{"compound": "Zn4Ga2TaSbN8", "space_group": "Pm", "method": "r2SCAN", "formation energy [eV atom⁻¹]": -0.4}